compound & system & method & remark & Fermi level above the conduction band edge [eV] \\
\hline
CdTe (F-43m) at a substitutional Br doping level of 4.5×10²⁰ cm⁻³ (Te-site dopant fraction x = 3.12%) & periodic impurity array (q = 0), undoped r2SCAN+rVV10 latt. params., w/o SOC & DFT-r2SCAN & not checked against measurements; the Fermi level is uncertain; the sampled k-points may miss some valleys & 0.970 \\